Calculated properties

[DFT-r2SCAN] Al at the (11-23)[1-100] symmetric tilt grain boundary in hcp Ru, substituting for Ru, 1.21 solute atoms per nm²: shortest Al–Ru interatomic distance = 2.64 Å, Bader-analysis charge state of the aluminum solute (negative = electrons gained) = 1.85 e, additional expansion perpendicular to the boundary plane vs. the clean boundary = 0.00 Å